First-principles data

According to harmonic transition-state theory on rev-vdW-DF2, the scission of MeCpH* into MeCp* and H* on the Rh(100) slab (MeCpH: 1-methylcyclopentadiene) (remark: this method missed its lab check on barriers) has a base-10 logarithm of the forward reaction rate constant in s⁻¹ at 200 °C of 11.9, a base-10 logarithm of the forward reaction rate constant in s⁻¹ at 300 °C of 12.0, a base-10 logarithm of the forward reaction rate constant in s⁻¹ at 400 °C of 12.2, a log10 of the reverse rate coefficient in s⁻¹ per surface site at 300 °C, for unit coverages of the reacting species of 4.1 and a log₁₀ of the surface reaction probability per collision from the gas phase at 300 °C of 0.0.
At the harmonic transition-state theory on RPBE//rev-vdW-DF2 level, H abstraction from HCOOH* forming HCOO* and H* on Mo(110) functionalized with 2.3 acac per nm² (1.75 nm² cell, acac: acetylacetonate) (remark: the layer has a lower arrangement that the search missed; the reactant is unbound in this method, so this means little) shows a base-10 logarithm of the forward reaction rate constant in s⁻¹ at 200 °C of 9.7, a base-10 logarithm of the forward reaction rate constant in s⁻¹ at 300 °C of 10.3 and a base-10 logarithm of the forward reaction rate constant in s⁻¹ at 400 °C of 10.7.
According to harmonic transition-state theory on optB88-vdW//rev-vdW-DF2, the reaction Cu(hfac)(cod)* → Cu(cyclo[CCH2CH2CHCHCH2CH2CH])(hfac)* + H* on Al-terminated θ-CuAl2(001) precovered with 1.6 hfac per nm² (1.83 nm² cell, cod: 1,5-cyclooctadiene, hfac: hexafluoroacetylacetonate) (remark: the same calculation in rev-vdW-DF2 missed its lab check on clean surfaces' barriers; the surface itself rearranges; the layer rearranges into a higher form than its reference, and a lower one may exist; an adsorbed state may be short-lived; it may split as it lands; the barrier may be far too high, as the path may not begin at the reactant's lowest pose; may be too fast, as any rise to the separated fragments isn't counted) has a base-10 logarithm of the forward reaction rate constant in s⁻¹ at 200 °C of -3.0, a base-10 logarithm of the forward reaction rate constant in s⁻¹ at 300 °C of -0.3 and a base-10 logarithm of the forward reaction rate constant in s⁻¹ at 400 °C of 1.6.
At the harmonic transition-state theory on r²SCAN+rVV10//rev-vdW-DF2 level, the surface reaction CH$_3$OH(ads) → CH$_2$OH(ads) + H(ads) on Cp-covered Ir(211) (1.6 Cp nm⁻²) (1.82 nm² cell) (remark: the same calculation in rev-vdW-DF2 missed its lab check on clean surfaces' barriers) shows a base-10 logarithm of the forward reaction rate constant in s⁻¹ at 200 °C of 9.2, a base-10 logarithm of the forward reaction rate constant in s⁻¹ at 300 °C of 9.8, a base-10 logarithm of the forward reaction rate constant in s⁻¹ at 400 °C of 10.3, a log10 of the reverse rate coefficient in s⁻¹ per surface site at 300 °C, for unit coverages of the reacting species of 1.8 and a log10 of the reactive uptake coefficient at 300 °C, excluding site blocking by the layer of 0.0.
According to harmonic transition-state theory on optB88-vdW//rev-vdW-DF2, the reaction Ti(CH3CH(CH3)O)2* → Ti(CH3CH(CH3)O)(CH3C(CH3)O)* + H* on Si/Ti-terminated Ti5Si3(0001) (remark: the same calculation in rev-vdW-DF2 missed its lab check on barriers; the program warned about an electronic state) has a base-10 logarithm of the forward reaction rate constant in s⁻¹ at 200 °C of 10.1, a base-10 logarithm of the forward reaction rate constant in s⁻¹ at 300 °C of 10.5, a base-10 logarithm of the forward reaction rate constant in s⁻¹ at 400 °C of 10.9 and a log10 of the reverse rate coefficient in s⁻¹ per surface site at 300 °C, for unit coverages of the reacting species of 0.8.
At the harmonic transition-state theory on optB88-vdW//rev-vdW-DF2 level, Ru(acac)3* + H* → Ru(acac)2* + Hacac* on Ru(10-15) (Hacac: acetylacetone (enol), acac: acetylacetonate) (remark: the same calculation in rev-vdW-DF2 missed its lab check on barriers; the path may rise further; the barrier may be far too high, as the path may not begin at the reactant's lowest pose; only an estimate, as no saddle converged) shows a log10(k$_f$/s⁻¹) at 200 °C, per site at unit coverages of 6.6, a log10(k$_f$/s⁻¹) at 300 °C, per site at unit coverages of 7.6, a log10(k$_f$/s⁻¹) at 400 °C, per site at unit coverages of 8.3 and a log10 of the reverse rate coefficient in s⁻¹ per surface site at 300 °C, for unit coverages of the reacting species of 0.5.
According to harmonic transition-state theory on optB88-vdW//rev-vdW-DF2, NiCl$_2$* → NiCl* + Cl* on H-precovered Al/Ni-terminated NiAl(110) (12.8 H/nm²) (0.94 nm² cell) (remark: the same calculation in rev-vdW-DF2 missed its lab check on clean surfaces' barriers; the layer rearranges into a higher form than its reference, and a lower one may exist; the barrier may be too high, as the path starts above the reactants' lowest state; the saddle has no imaginary mode on a rigid slab) has a base-10 logarithm of the forward reaction rate constant in s⁻¹ at 200 °C of 8.1, a base-10 logarithm of the forward reaction rate constant in s⁻¹ at 300 °C of 8.9 and a base-10 logarithm of the forward reaction rate constant in s⁻¹ at 400 °C of 9.5.
At the harmonic transition-state theory on rev-vdW-DF2 level, the reaction Ru(OH)* → Ru* + OH* on Al/Ru-terminated RuAl(110) (remark: this method missed its lab check on barriers) shows a base-10 logarithm of the forward reaction rate constant in s⁻¹ at 200 °C of 5.9, a base-10 logarithm of the forward reaction rate constant in s⁻¹ at 300 °C of 6.9, a base-10 logarithm of the forward reaction rate constant in s⁻¹ at 400 °C of 7.6 and a log10 of the reverse rate coefficient in s⁻¹ per surface site at 300 °C, for unit coverages of the reacting species of 8.4.
At the harmonic transition-state theory on r²SCAN+rVV10//rev-vdW-DF2 level, the reaction Co(iPr-amd)2* → Co(iPr-amd)* + iPr-amd* on Co/Si-terminated CoSi(100) precovered with 10.2 H per nm² (1.56 nm² cell, iPr-amd: N,N'-diisopropylacetamidinate) (remark: the same calculation in rev-vdW-DF2 missed its lab check on clean surfaces' barriers; the energy of spin polarization is rev-vdW-DF2's; close to its periodic image, so may depend on the cell's size; only an estimate, as no saddle converged; the slab's lower magnetic state isn't used; may be too fast, as any rise to the separated fragments isn't counted; may be bound too weakly, as this method favours another spin) shows a base-10 logarithm of the forward reaction rate constant in s⁻¹ at 200 °C of 12.0, a base-10 logarithm of the forward reaction rate constant in s⁻¹ at 300 °C of 12.3 and a base-10 logarithm of the forward reaction rate constant in s⁻¹ at 400 °C of 12.5.
At the harmonic transition-state theory on rev-vdW-DF2 level, the reaction Ti(CH3)2Cp2* → Ti(CH3)2(Cp)* + (Cp)* on Si-terminated C54-TiSi2(111) precovered with 3.9 N(CH3)2 per nm² (1.82 nm² cell) (remark: this method missed its lab check on clean surfaces' barriers; the search may have missed a lower arrangement of the layer; a lower path may have been missed; only an estimate, as no saddle converged; may be too fast, as any rise to the separated fragments isn't counted) shows a base-10 logarithm of the forward reaction rate constant in s⁻¹ at 200 °C of -15.4, a base-10 logarithm of the forward reaction rate constant in s⁻¹ at 300 °C of -9.9, a base-10 logarithm of the forward reaction rate constant in s⁻¹ at 400 °C of -6.0 and a log10 of the reactive uptake coefficient at 300 °C, excluding site blocking by the layer of -22.9.
According to harmonic transition-state theory on RPBE//rev-vdW-DF2, the reaction Al(acac)* → Al* + acac* on Al-terminated Ni2Al3(10-11) (acac: acetylacetonate) has a base-10 logarithm of the forward reaction rate constant in s⁻¹ at 200 °C of 3.8, a base-10 logarithm of the forward reaction rate constant in s⁻¹ at 300 °C of 5.4, a base-10 logarithm of the forward reaction rate constant in s⁻¹ at 400 °C of 6.5 and a log10 of the reverse rate coefficient in s⁻¹ per surface site at 300 °C, for unit coverages of the reacting species of 1.8.